{"compound": "the reaction Ru(tmm)* + O* → Ru(CH2C(CH)CH2)* + OH* on Ru(10-15)", "system": "tmm: trimethylenemethane", "method": "optB88-vdW//rev-vdW-DF2", "remark": "the same calculation in rev-vdW-DF2 missed its lab check", "ΔE‡ from the separately adsorbed reactants [eV]": 1.92}